| compound | space group | method | remark | total energy with respect to the C2 configuration with 67% unlike-atom pairs [meV per atom] |
|---|---|---|---|---|
| RbLiH2Br2Cl2 | P1 | vdW-DF-C09 | doubtful: it includes the strain energy of another functional's geometry | 5.170 |